| Crystal | System | Theory | Remark | EA [eV] |
|---|---|---|---|---|
| Sc₂Se₂Te | nanosheet, isotropic in-plane strain of -1.5% | HSE03 | doubtful | 4.75 |